Task: estimate the DFT (r2SCAN) result for cubic Y-Sc-Ag-Au compound YScAgAu [F-43m].
Answer: minimum scandium–silver bond distance d_min 3.04 angstrom, minimum yttrium–silver bond distance d_min 3.04 angstrom and minimum yttrium–gold bond distance d_min 3.04 angstrom